DFT results

| compound | symmetry | case | measured | functional | remark | result |
|---|---|---|---|---|---|---|
| In3BN3P | Cm | - | - | DFT (r2SCAN) | - | cell volume per atom 15 Å^3/atom |
| RbKHgSb | P-6m2, no. 187 | - | - | hybrid DFT (HSE06) | doubtful: it includes the strain energy of another functional's geometry | ΔE$_f$ -0.3 eV atom⁻¹ |
| VMo$_2$ | P-3m1, no. 164 | - | - | SCAN | - | density of states within about 0.2 eV of the Fermi energy 0.539 states/eV per atom; avg. Fermi velocity v$_F$ 6.388 10⁵ m/s; energy relative to the I4/mmm phase 12.16 meV/atom |
| MgS | P3m1, no. 156 | - | MgS (Fm-3m): formation enthalpy -84.39 kcal/mol, or -1.83 eV/atom (298 K) | DFT (PBEsol) | - | ΔE$_f$ -1.4 eV atom⁻¹ |
| Pd$_4$Cd$_3$Al | I4/mmm, no. 139 | - | - | vdW-DF-cx | - | density of states within about 0.2 eV of the Fermi energy 0.366 states/eV per atom |
| TcCl6 | P-31m | - | - | DFT (r2SCAN) | - | density of states within about 0.2 eV of the Fermi energy 0.479 states/eV per atom; spin polarization around the Fermi energy 99.94 %; maximum site-projected spin moment 1.127 μ_B |
| WSn2S4Se2 | P1 | P1 order | - | r2SCAN+rVV10 | - | volumetric mass density 5.670 g/cm3; average distance from each atom to its closest neighbor 2.489 angstrom; a-axis lattice constant 6.928 angstrom; lattice parameter b 7.439 angstrom; unit-cell edge length c 9.348 angstrom |
| Cd4S3Te | Pm | - | - | DFT (r2SCAN) | - | calculated band gap 0.8 eV |
| In$_2$CuSn | Fm-3m, no. 225 | under an applied pressure of 4 GPa | - | optB88-vdW | - | density of states within about 0.2 eV of the Fermi energy 0.525 states/eV per atom |
| RuNi$_3$Cu$_4$ | P-4m2, no. 115 | - | - | PET-OMat-S (machine-learned potential) | - | lowest zone-centre optic mode frequency (negative when imaginary) 121.8 cm⁻¹ |
| Cd$_6$S$_2$SeTe$_3$ | P3m1, no. 156 | biaxially strained by -1.6% in the (10-10) plane | - | hybrid DFT (HSE06) | - | calculated E$_g$ (direct) 0.864 eV; energy relative to the unstrained structure 3.948 meV/atom; ⟨σ$_∥$⟩ (tension positive) -1.149 GPa |
| InTeBr | C2/m, no. 12 | lattice fixed to that of RhTeBr | - | r2SCAN+D3(BJ) | - | density of states within about 0.2 eV of the Fermi energy 0.077 states/eV per atom |
| Ga$_2$Al$_4$P$_5$As | Cm, no. 8 | - | - | mBJ | - | orientationally averaged effective hole mass (harmonic average) 0.385 m_0 |
| La2CoGa10 | I4/mmm | - | - | SOGGA | - | cell volume per atom 18 Å^3/atom |
| In$_2$Al$_6$Sb$_5$As$_3$ | P3m1, no. 156 | - | - | M06-SX | - | calculated band gap 0.5 eV |
| CdHg$_3$S$_4$ | R3m, no. 160 | -1.2% [11-20] uniaxial strain | - | GAM | - | energy relative to the unstrained structure 0.675 meV/atom; σ (uniaxial, tension positive) -0.542 GPa |